PW6B95-D3(BJ)//ωB97X-D3(BJ) run on ligand redistribution Ta(CH3)3Cl2(g) + AlCl3(g) → Ta(CH3)2Cl3(g) + Al(CH3)Cl2(g) (remark: not checked against measurements) finished: reaction enthalpy at 298 K = -19.7 kJ/mol
binary-encounter-Bethe (BEB) theory on G0W0 levels//ωB97X-D3(BJ) run on gaseous NClBr, name: bromochloronitrogen (remark: not checked against measurements) finished: total electron-impact ionization cross section at 12 eV = 0.269 Å², total electron-impact ionization cross section at 15 eV = 1.42 Å², total electron-impact ionization cross section at 20 eV = 3.60 Å², total electron-impact ionization cross section at 30 eV = 6.50 Å², total electron-impact ionization cross section at 50 eV = 8.81 Å², total electron-impact ionization cross section at 70 eV = 9.21 Å²
HSE06 run on interstitial H near the Al2O3/InP(001) interface, the InP being In-terminated, 6.1 Å into the InP from interface 2, the lower cation-terminated (001) face of InP against Al2O3, bonded to 1 P at charge +1, bonded to 1 In at charge -1 (remark: one site in one model; its depth differs with its charge; this method missed its lab check; includes rebonding) finished: mass-weighted displacement ΔQ between the charge states (+1/-1) = 10.5 amu^½ Å
r²SCAN run on amorphous Ga-Zn oxide (Ga:Zn = 2:1), O atom (neighbours Ga at 1.87 Å (which has 4 O), Ga at 1.89 Å (4 O), Ga at 2.04 Å (5 O); 3.32 Å from the defect) at an O vacancy with one H 2.5 Å away (charge -1; as H on metal; the missing O was bonded to 2 Ga and 2 Zn; the metals nearest to the vacant site are Zn at 1.6 Å, Ga at 2.1 Å, Ga at 2.2 Å, Zn at 2.4 Å and Ga at 3.6 Å) (remark: not checked against measurements; a learned potential made the glass; metals trap two of the electrons; without the cell's charged background, about 0.2 eV higher per unit of positive charge; with the core hole its sign may differ) finished: initial-state O 1s binding-energy shift (relative to its element's mean in the defect-free film) = 0.14 eV, initial-state O 1s binding-energy shift (relative to the same atom without the defect) = -0.94 eV
r²SCAN run on cubic Si (Fd-3m), Ir substituting for Si at the 30° Shockley partial, Burgers vector 1/6⟨112⟩, line along ⟨110⟩, glide plane (111), core structure: glide set, with its core atoms paired along the line, one defect per 15.4 Å of line finished: distance from Ir to its nearest atom (in the bulk, charge +1) = 2.32 Å, Löwdin charge of Ir (in the bulk, charge +1) = 0.17 e
optB86b-vdW on r2SCAN geometries run on cubic AlIr (Pm-3m), vacancy-mediated Si diffusion, on the Ir sublattice, in a pair with one Ir vacancy (remark: the same calculation in r2SCAN missed its lab check; an upper bound) finished: activation energy of diffusion at a fixed vacancy concentration = 3.59 eV
PBEsol run on hydroxylated (0001) surface of α-Al2O3 at a bridging OH coverage of 15.3 nm⁻², band of the skeletal bend at CH bonded to two C and Ru (mixed with the antisymmetric Ru-C stretch of CH bonded to two C and Ru; one mode per cell) at the reacting site after the step O-H* + Ru(EtCp)2 → O-Ru(EtCp)* + EtCpH, A_cell = 1.4 nm² (remark: not checked against measurements; the product may have lower forms) finished: infrared intensity (per cell, field normal to the surface) = 2.9 km/mol
r²SCAN run on Ga2O3 in the amorphous phase, Ga atom (bonded to 5 O at 1.90 to 2.03 Å), defect-free, melt-quenched sample 6 (remark: such values missed their lab check; a learned potential made the glass) finished: quadrupole coupling C_Q of ⁷¹Ga = 15.6 MHz, field-gradient asymmetry η = 0.62
G0W0@ωB97X-D3(BJ)//ωB97X-D3(BJ) run on gaseous Mo(EtCp)2, name: bis(ethylcyclopentadienyl)molybdenum (remark: not checked against measurements) finished: binding energy of occupied level 1 (counted from the highest, with levels of like energy grouped) = 5.6 eV, binding energy of occupied level 2 (counted from the highest, with levels of like energy grouped) = 6.4 eV, binding energy of occupied level 3 (counted from the highest, with levels of like energy grouped) = 6.6 eV, binding energy of occupied level 4 (counted from the highest, with levels of like energy grouped) = 6.8 eV, binding energy of occupied level 5 (counted from the highest, with levels of like energy grouped) = 8.2 eV, binding energy of occupied level 6 (counted from the highest, with levels of like energy grouped) = 8.4 eV
HSE06-D3//r2SCAN+rVV10 run on Ta(NtBu)(NEt2)3 adsorbed on bare β-Si3N4(0001), adsorbed as the whole molecule, 0.67 per square nanometre (remark: not checked against measurements; the surface is metastable, as it has a lower form) finished: adsorption energy (negative if bound) = -4.65 eV
r2SCAN+rVV10 run on short-circuited WN(0001)/Zn0.67Mg0.33O(0001)/WN(0001) capacitor with a wurtzite film and W-terminated electrodes, 8 cation planes thick, ordered alloy with zigzag chains of the rarer cation, NiAs-type WN strained to fit the film, single domain, at the interface that the polarization points away from (remark: not checked against measurements; an interface reacted) finished: distance from the film's outermost cations to the electrode's first plane = 2.59 Å, buckling of the electrode's first plane = 0.20 Å, Bader charge of the nearer half of the electrode = 6.72 e/nm², mean Bader charge of the film's outermost O = -1.27 e, greatest height of the film's O beyond its outermost cations = 1.32 Å
PBEsol run on cubic AlNi (Pm-3m), kink in a step parallel to the [1-11] direction on the (110) facet, unreconstructed stepped (6 5 -2) surface, kink–kink distance 8.3 Å, terrace width 7.7 Å, kink enriched in aluminum by 0.5 atoms with respect to bulk and terrace stoichiometry, the Al atom having 12 neighbours inside 2.98 Å finished: outward displacement from the bulk site (normal to the vicinal surface) = 0.15 Å, mean change in its bond lengths from the bulk = 0.8 %
r²SCAN run on baddeleyite (ZrO2), Cl-for-O substitution (Cl_O), charge state +3, at the O site coordinated by 3 Zr at 2.05–2.16 Å (remark: metastable, as the same atoms form a lower defect) finished: Bader charge of O (one atom 2.8 Å from the defect's centre) = -1.34 e, Bader charge of Zr (one atom 2.8 Å from the defect's centre) = 2.64 e, Bader charge of O (mean over 2 atoms 2.9 Å from the defect's centre) = -1.33 e, Bader charge of O (one atom 3.0 Å from the defect's centre) = -1.35 e, Bader charge of O (one atom 3.2 Å from the defect's centre) = -1.35 e, Bader charge of Zr (one atom 3.2 Å from the defect's centre) = 2.66 e
r2SCAN on rescaled PBEsol geometries run on cubic AlCo (Pm-3m), freestanding 1.91-nm-diameter nanowire oriented along the [110] direction, 102 atoms per unit cell, composition Al51Co51 (remark: this method missed its lab check on elements' work functions) finished: work function = 4.28 eV
HSE06 ΔSCF run on a-HfO2/a-InGaZnO4 stack, In atom (bonded to 5 O at 2.03 to 2.15 Å; 2.8 Å from the defect's centre; 4.7 Å into the amorphous InGaZnO4 from the interface) at interstitial H (charge +1; 5.8 Å into the amorphous InGaZnO4 from the interface) in a stack (remark: atoms' shifts narrowly missed their lab check; one small model of the interface) finished: core-level In 3d binding-energy shift (relative to the same atom without the defect) = 0.69 eV
r²SCAN run on amorphous indium gallium oxide with an atomic In:Ga ratio of 3:1, O atom (bonded to 4 In; 3.66 Å from the defect) at an O vacancy holding two H (charge +2; as one H on metal and a hydroxyl; the missing O was bonded to 3 In and 1 Ga; nearest metals In at 2.1 Å, Ga at 2.2 Å, In at 2.2 Å, In at 2.5 Å and In at 3.4 Å) (remark: such values missed their lab check; a learned potential made the glass) finished: quadrupole coupling C_Q of ¹⁷O = -1.94 MHz, field-gradient asymmetry η = 0.52
r2SCAN+rVV10 run on GaN(10-10), with one OH on each top Ga and one H on each top N, after replacing 6.1 OH per nm² by Cl, 0.99 nm² cell (remark: from a provisional projection) finished: mean ICOHP of the intact back bonds to N before the modification (surface Ga bonded to 1 Cl of the added atoms) = -5.52 eV, mean ICOHP of the intact back bonds to N after the modification (surface Ga bonded to 1 Cl of the added atoms) = -5.46 eV
HSE06 run on cassiterite (SnO2), In-for-Sn substitution adjacent to an In-for-Sn substitution (In_Sn–In_Sn), charge +1, spin 3/2, about C1 symmetry, nucleus: O with 2 Sn at 2.16 to 2.18 Å and 1 In at 2.30 Å, 3.37 Å from the atom with the most spin (remark: a lower, rearranged state exists; a state with opposed spins is lower; the ground state is unsure) finished: principal ¹⁷O hyperfine value (smallest in size) = 26.7 MHz, principal ¹⁷O hyperfine value (middle in size) = 27.1 MHz, principal ¹⁷O hyperfine value (largest in size) = -105 MHz, core-polarization part of the isotropic ¹⁷O hyperfine coupling = 37.8 MHz
HSE06 run on m-HfO2, F-for-O substitution adjacent to a Nb-for-Hf substitution (F_O–Nb_Hf), charge -1, spin 1/2, on the O site with 3 Hf at a mean 2.08 Å, about C1 symmetry, nucleus: Nb with 6 O at 2.10 to 2.28 Å and 1 F at 2.24 Å, part of the defect and with the most spin (remark: not checked against measurements; this charge is never the stable one; the sign means little, as η is near 1) finished: quadrupole coupling eQVzz/h of ⁹³Nb = 32.2 MHz, field-gradient asymmetry η = 1
binary-encounter-Bethe (BEB) theory on Hartree-Fock orbitals with an ωB97M-V threshold run on gaseous MgCpBr, name: bromo(cyclopentadienyl)magnesium (remark: this method missed its lab check) finished: peak total electron-impact ionization cross section = 17.0 Å²
r2SCAN+rVV10 run on 4H-SiC(0001) passivated with one OH group per surface silicon, band of the bend of OH bonded to Si (mixed with the Si-O stretch of OH bonded to Si; motion of the slab's own bonds; 7 modes per cell) at the reacting site after the step O-H* + HfCl4 → O-HfCl3* + HCl, A_cell = 1.0 nm² (remark: an idealized termination; the product may have lower forms) finished: share of the named motion in the band = 72 %
HSE06 run on regular Si atom (as a self-trapping site) near the interface of SiO2 on the polar faces of 4H-SiC, 5.3 Å into the amorphous SiO2 from interface 2, the C face, (000-1), of 4H-SiC against SiO2, at a site bonded to 4 O, Fermi level at the VBM of 4H-SiC (remark: one site in one model; not checked against measurements) finished: formation energy from the neutral site as built (charge 0) = 0.00 eV
RPBE on r2SCAN geometries run on orthorhombic ZrSi2 (Cmcm), Cr_i diffusion, unit cell chosen so that c < a < b (remark: not checked against measurements) finished: migration barrier (within the (010) plane) = 3.40 eV, upper bound on the migration barrier (in all three dimensions) = 5.60 eV, solution energy at the highest saddle (against bulk Cr) = 3.81 eV
PBEsol ΔSCF on r2SCAN geometries run on 2H-WS2 (P63/mmc), N-for-S substitution adjacent to a Nb-for-W substitution (N_S–Nb_W), 2H polytype, at the measured lattice, charge 0, atom: W with 1 N at 2.00 Å and 5 S at 2.40 to 2.43 Å, 2.0 Å from the defect (remark: such values missed their lab check, which had only other elements) finished: core-level W 4f binding-energy shift (relative to the perfect crystal) = -0.16 eV
r2SCAN+rVV10 run on freestanding (100)-oriented HfO2 thin film 6 cation layers thick, cut from the ferroelectric orthorhombic Pca2_1 phase, 1 Ca_Hf (top cation layer) + 1 V_O per 1×2 cell, cell area 51 Å², clean slab, polar axis ∥ [001] (remark: not checked against measurements; the doped film is only metastable) finished: mean effective coordination number of Ca = 3.3, mean bond length of Ca = 2.242 Å, mean Bader charge of Ca = 1.60 e, shortest distance from Ca to O vacancy = 2.41 Å, mean change in the bond vectors far from the dopants = 0.02 Å
PBEsol on r2SCAN geometries run on trigonal V2N (P-31m), vacancy-mediated Cr diffusion, substituting for V, as a complex with a vacant V site (remark: not checked against measurements) finished: solute-vacancy binding energy (positive if they attract) = 0.15 eV
DD-PBE0 on HSE06 geometries run on alpha-quartz GeO2 (P3121), Mg-for-Ge substitution (Mg_Ge), charge +2, spin 2, about C1 symmetry, nucleus: Ge with 4 O at 1.74 to 1.80 Å, 1.8 Å from the atom with the most spin (remark: a lower, rearranged state exists; the ground state is unsure; the isotropic part lacks core polarization) finished: isotropic ⁷³Ge hyperfine coupling a = 6.15 MHz, axial ⁷³Ge hyperfine coupling b (A∥ = a + 2b) = 0.07 MHz
ωB97M-V/C-PCM//B3LYP-D4 run on cleavage by HF with H3PO4 of the Si–O bond of Si(NH2)2(OH)–OSiH3, a silicon oxynitride cluster, in aqueous medium, associative route in 1 M pre-associated etchant with 3 extra explicit solvent waters (remark: this method missed its lab check; in ωB97M-V/SMD it lies below a neighboring minimum, so is no barrier from that side) finished: Gibbs energy of the fourth transition state relative to the separated reactants (H transfer, 25 °C) = -65.6 kJ/mol, Gibbs energy of the fifth transition state relative to the separated reactants (H transfer, 25 °C) = -60.7 kJ/mol
r²SCAN run on antipolar orthorhombic (Pbca) Hf0.5Zr0.5O2 doped with 12.5 cat.% La, charge-compensated by oxygen vacancies on 3.12% of the O sites, coherent with the (111) plane of the polar phase at -2% biaxial strain, in its own most stable orientation, one SQS supercell (Hf14Zr14La4O62) (remark: not checked against measurements) finished: shortest edge of the pseudocubic cell = 5.060 Å, middle edge of the pseudocubic cell = 5.165 Å, longest edge of the pseudocubic cell = 5.278 Å
r²SCAN run on amorphous InGaZnO_x (In/Ga/Zn molar ratio 1/4/1), In atom (bonded to 5 O; 2.41 Å from the defect) at interstitial H (charge -1; as a hydroxyl; nearest metals Ga at 2.4 Å, In at 2.4 Å, Ga at 2.5 Å, Zn at 2.6 Å and Ga at 2.7 Å) (remark: such values missed their lab check, which had only other elements; a learned potential made the glass; metals trap two of the electrons, and in HSE06 such forms are almost never as stable as charge +1) finished: quadrupole coupling C_Q of ¹¹⁵In = 217 MHz, field-gradient asymmetry η = 0.75
r2SCAN+rVV10 run on near-interfacial In DB backed by one O and two As in the HfO2/InAs(001) heterostructure (In-terminated substrate), 0.3 Å into the InAs from interface 1, the upper cation-terminated (001) face of InAs against HfO2, total charge 0, reaction: In• + NH3 → In-NH2 + H (remark: one path at one site in one model; the released atom ends up bonded, not free; not checked against measurements) finished: reverse barrier = 0.86 eV
r2SCAN+rVV10 run on uncovered AlN(10-10) surface, reaction WF6 → WF5* + F* (dissociative adsorption), lateral cell area of 0.93 nm² finished: W-N distance at the transition state (a bond that the reaction forms) = 1.85 Å, F-Al distance at the transition state (a bond that the reaction forms) = 1.80 Å, W-F distance at the transition state (a bond that the reaction breaks) = 2.26 Å, lower bound on the transition state's imaginary frequency = 120 cm-1